Simulation summary

compound; space group; system; functional; remark; result; experimental value
rock-salt RbI; Fm-3m; -; r²SCAN+rVV10; -; "G 6 GPa; modulus of elasticity in tension 15 GPa"; shear modulus 4.9 GPa (polycrystal, 298 K), Young's modulus 13.04 GPa (NaCl structure, polycrystal, 298 K, Voigt-Reuss-Hill average of single-crystal constants, from single-crystal elastic constants)
C2GaZr3; P6_3/mmc; -; r²SCAN; -; magnetic moment per atom 0.00 μB/atom; -
CaGaLi2LuMgN4; P2_1/m; -; r²SCAN; -; "G 100 GPa; modulus of elasticity in tension 237 GPa"; -
orthorhombic antiperovskite AsCa3N(112) surface; -; -; r²SCAN+rVV10; -; surface formation energy 1.06 J/m²; -
BaHgO2; P6_3/mcm; -; r²SCAN+rVV10; -; incompressibility 54 GPa; -
As4Ga2SnZn; I-4; -; r²SCAN+rVV10; -; formation energy per atom -0.34 eV atom⁻¹; -
CoGeZr; Pnma; -; r²SCAN; -; "maximum atomic magnetic moment μ_max 1.18 μB; magnetic polarization J 0.00 T; absolute spin polarisation at the Fermi level 0.00 %; energy advantage of parallel spin alignment over the best alternative arrangement -10 meV per magnetic atom"; -
Ge2Na2O7Zr(1-10) surface; P-1; -; r²SCAN+rVV10; -; E_vac − E_VBM 6.19 eV; -
DyNi4Si; Cmmm; -; r²SCAN; 4f moments left out; magnetic moment per atom 0.00 μB/atom; -
AlBiNb6; P4/nmm; -; r²SCAN; -; "G 28 GPa; modulus of elasticity in tension 76 GPa"; -
CoOReTi3V(100) surface; I4_1md; -; r²SCAN; -; surface formation energy 2.74 J/m²; -
Sc3SbSe2; C2/c; (131) surface; r²SCAN; -; work function 3.38 eV; -
Cs2S3Sb2Te; P-1; -; HSE06; -; "theoretical direct band gap 2.08 eV; theoretical E_gap with SO coupling 2.01 eV"; -
Fe2AlB2; Pbam; -; r²SCAN; -; formation energy per atom -0.33 eV atom⁻¹; -
FeTi15O32; I-4m2; (101) surface, on: anion; r²SCAN+U; -; H adsorption energy at an anion site -2.33 eV; -
Al4CaGd2O12Si; I4_1/acd; -; r²SCAN; -; "ρ 5.20 g/cc; E_compound − E_competing phases 2 meV/atom; cohesive energy per atom 6.61 eV atom⁻¹"; -